Computed values

6-cation-layer unsupported (001) slab of anatase TiO2 (space group I41/amd), 2×2 cell, with 3 × (O replaced by 2 F) on each face per 57 Å² cell | PBEsol on r2SCAN+rVV10 geometries (remark: not checked against measurements; these methods wrongly put other TiO2 phases below rutile) | energy relative to the bulk rutile (P42/mnm) phase and free HF and H2O at 0 K -177.7 meV per cation | energy of the crystal that it was cut from relative to the bulk rutile (P42/mnm) phase -63.4 meV per cation
reactant complex (RC) of Al(CH3)3(g) + SiF(OH)(OSiH3)2(g) → Al(OSiF(OSiH3)2)(CH3)2(g) + CH4(g), singlet; second reactant: a molecular model of a silanol beside a fluoride; surface modeled: silica | PBE0-D3(BJ)//ωB97X-D3(BJ) (remark: not checked against measurements) | enthalpy at 298 K relative to the separated reactants -69.0 kJ/mol
second intermediate of Ta-O bond breaking in the aqueous etching of Ta2O5 by H2SO4 (modeled with the TaO(OH)2-OTaO(OH)2 cluster), 3 further explicit waters, etchant at 1 mol/L, its parts already together, a path on which the metal first binds the new group; at this point: with the bond whole and a new group other than water on the metal | B3LYP-D4/C-PCM | Ta-O distance (bond to the leaving group) 2.107 Å
amorphous SiO2 with 4.1 OH per nm², reaction O-H* + Ru(acac)2(CO)2 → O-Ru(acac)(CO)2* + Hacac (Ru(acac)2(CO)2 = bis(acetylacetonato)dicarbonylruthenium) at a full inhibitor layer of bis(dimethylamino)dimethylsilane (bound by SiMe2(NMe2)2 + H* → SiC4H12N* + C2H7N; 2.1 per nm²), 1.45 nm² cell | optB88-vdW//r2SCAN+rVV10 (remark: not checked against measurements; a structure isn't fully relaxed; one patch of a glass that a learned potential made; the slab has a lower form; the top may be a constrained point on the way into the layer) | transition-state energy (relative to the separated reactants) 1.32 eV | shift of the transition-state energy by the inhibitor (inhibited less uninhibited surface, each at its best site) 1.84 eV